DFT results

[r²SCAN] SnPb2Mg3Se6(010) surface (C2/m), 18.5 Å film: surface energy = 0.47 J/m2
[PBE] tetragonal potassium hydrogen fluoride(100) surface, 13.7 Å film (remark: doubtful: it includes the strain energy of another functional's geometry): surface energy = 0.27 J/m2